Q: What does PBEsol give for CdAlPSe (space group R3m)?
A: The static refractive index n(0) averaged over directions is 2.833.